First-principles data

Within HSE06, tetragonal hafnium zirconium vanadium oxide Hf2ZrVO8 in P-42m, tetragonal is found to have a magnetization M of 0.1 μ_B/atom.

Within r2SCAN+rVV10, tetragonal intermetallic Sc3Cu4 in I4/mmm, tetragonal (+1.6% equibiaxial strain in (001), other strain components zero) is found to have a magnetization M of 0.1 μ_B/atom.

KPrO2 in R-3m was studied in LDA, where its magnetization M equals 0.5 μ_B/atom.

orthorhombic intermetallic MnPd11 in Immm, orthorhombic (↑↓↑↓ spin stacking of (001) planes) was studied in PBEsol, where its magnetization M equals 0.0 μ_B/atom.

Within PBEsol, triclinic Fe4P5O13 in P-1, triclinic (remark: not the ground state; doubtful: the cells may be in different spin or electronic states, so their differences needn't come from the stated change) is found to have a magnetization M of 0.8 μ_B/atom.

rhombohedral cadmium gadolinium oxide CdGd3O in R-3m, rhombohedral was studied in HSE06, where its magnetization M equals 0.0 μ_B/atom.

Within r2SCAN, Sc2MnCdC in P4/mmm is found to have a magnetization M of 0.0 μ_B/atom.

Within r2SCAN, ilmenite-type CoTiO3 (remark: not the ground state) is found to have a magnetization M of 0.0 μ_B/atom.